Simulation summary

Ba5SrMg2Si4O16 [P3m1], (11-21) face / r²SCAN (remark: perhaps lowered by a distortion) / surface energy: 1.1 J/m²
AgZnGaTe3 [Cm], H interstitial (H_i) / r2SCAN+rVV10, against HSE06's band edges / defect's deepest level, from the nearer band edge: 0.48 eV / defect's donor level, below the conduction-band bottom: 0.49 eV / defect's acceptor level, above the valence-band top: 0.48 eV / formation energy of interstitial H⁺ at the valence-band top: 1.31 eV
Zn7Al22O40 [P1] / HSE06 / calculated least direct gap: 5.41 eV
Nb3Ir [Pm-3n], (211) face / r²SCAN / work function: 4.0 eV
Ca2CuAsTe [P6_3/mmc] / r²SCAN / electronic permittivity by r2SCAN: 9.31
LiGaSe2 [P3m1], (11-21) face / r2SCAN+rVV10 / surface energy: 0.3 J/m²
Au2Ti7N6 [P-3m1] / PBEsol / bulk modulus: 243 GPa
Tl4SiCS6 [P-1] / r2SCAN+rVV10 / net magnetic moment: 0.0 μB per atom
Ni16TlGe15 [Pm] / r²SCAN / shear modulus: 63 GPa / Young's modulus: 165 GPa
RbNbB2O6 [Cmc2_1] / r²SCAN / density: 3.20 g/cm³ / energy above competing phases: 87 meV/atom / cohesive energy: 6.28 eV/atom
Na2Ra3HgAs2S2 [P-3m1] / r²SCAN / density: 5.62 g/cm³ / energy above competing phases: 11 meV/atom / cohesive energy: 3.18 eV/atom
Hf6Ta3Sn4C6 [P-3m1] / PBEsol / resistivity at 300 K of a square wire 8 nm wide: 32.3 μΩ cm
SnO2 [P321] / r²SCAN / formation energy: -1.8 eV per atom [experiment: SnO2 (rutile, P42/mnm): formation enthalpy = -138.8 kcal/mol]
bilayer Ruddlesden–Popper Sr3Ir2O7 [C2/c] / r²SCAN / formation energy: -2.0 eV per atom
FeCo2Ge2As4 [P21/c], (100) surface, no spin / r²SCAN / surface energy: 1.1 J/m²
Pr2ZrS5 [Pnma] / r²SCAN / bulk modulus: 82 GPa
NbMoN3 [Cmcm], (021) surface / r²SCAN / work function: 5.5 eV
WTe4O5F20 [P-1] / r2SCAN+rVV10 / bulk modulus: 15 GPa
AgZnGaS3 [C2221], (110) surface / r²SCAN / ionization potential: 5.7 eV
LiAgSiS3 [P21], no spin / r2SCAN+rVV10 / density: 3.28 g/cm³ / cohesive energy: 3.94 eV/atom
LiBa3LaSi2N6 [Cc] / r²SCAN / net magnetic moment: 0.0 μB per atom
MgHgSn2P2 [P-3m1] / r2SCAN+rVV10 / density: 6.46 g/cm³ / cohesive energy: 2.98 eV/atom / states at Fermi level: 0.296 per eV per atom
Pt2ThO4 [I4_1/a] / r²SCAN / shear modulus: 52 GPa / Young's modulus: 144 GPa
B2 RuAl [Pm-3m], (110) face / r²SCAN / surface energy: 2.4 J/m²